First-principles data

gaseous MoO2(OMe)2⁺, doublet, cation of: dimethoxodioxomolybdenum; ωB97X-D3(BJ); maximum Hirshfeld atomic spin population among the single-atom O ligands at the Mo centre 0.91; net Hirshfeld spin per methoxy fragment 0